crystal, space group, system, method, result
Rh3Y2Mg, P-3m1, -, rev-vdW-DF2, DOS within ~0.4 eV of E_F 0.358 states/eV per atom
NiPtFe4, -, "(110) slab, thickness ≈ 8 Å, indices referred to the ordered cell, Cu substituted for the outermost Fe", HSE06 hybrid DFT, DOS within ~0.2 eV of E_F 0.335 states/eV per atom; spin polarisation of the electronic states near the Fermi level -34.15 %; maximum spin magnetic moment on a single atom 3.276 μ_B